Computed values

At the r2SCAN level, the (110) face of BaBiBO₄ (barium bismuth oxyborate) in C2/m (9.5 Å film) shows a surface energy γ of 0.74 J/m^2.